DFT results

Task: estimate the MACE-MPA-0 (machine-learned potential) result for KBaAgHfS4 [P-42c].
Answer: formation energy from the elements -1.29 eV/atom